With r²SCAN+rVV10//rev-vdW-DF2, we obtain for the decomposition of surface-bound Al(C2H5)2F to surface-bound Al(C2H5)F and C2H5 on aluminum-terminated RuAl(100) (remark: this method puts whole depositions too far uphill) a reaction energy (each species adsorbed separately) of 0.64 eV.

With rev-vdW-DF2//r²SCAN+rVV10, we obtain for the reaction [Cl]* + Hf(NMe2)4 → NMe2* + [Cl]Hf(NMe2)3 (Hf(NMe2)4 = tetrakis(dimethylamido)hafnium) at a full inhibitor layer of chlorotrimethylsilane (bound by SiMe3Cl → SiC3H9* + Cl*; 2.0 per nm²) on bare (110) face of tungsten (1.48 nm² periodic slab model) (remark: not checked against measurements) a reaction energy (from the separated reactants to the adsorbed products) of -0.35 eV and a reaction energy (from the separated reactants to the separated products) of 0.39 eV.

Calculations on the reaction O-SiMe3* + H2O → O-H* + SiMe3(OH) (inhibitor's displacement; following O-H* + SiMe3(NMe2) → O-SiMe3* + HNMe2; the grafted Si is bonded to one O of the surface) on hydroxylated α-Al2O3(0001) with 15.3 bridging OH/nm² (1.37 nm² simulation cell) with r²SCAN+rVV10 (remark: not checked against measurements; other bonds change too) yield a reaction energy (from the separated reactants to the separated products) of 0.13 eV, a reaction energy (from the separated reactants to the adsorbed products, before desorption) of -0.75 eV and a desorption energy of the gaseous product of 0.87 eV.

With RPBE//rev-vdW-DF2, we obtain for the decomposition of surface-bound SiF2N(CH3)2 to surface-bound N(CH3)2 and SiF2 on silicon-terminated CoSi2(111) (remark: not checked against measurements) a reaction energy (each species adsorbed separately) of 0.58 eV.